First-principles data

Crystal	Symmetry	System	Theory	Calculated bandgap energy [eV]
GaFe4Sc	F-43m	parallel spins	HSE06	0.00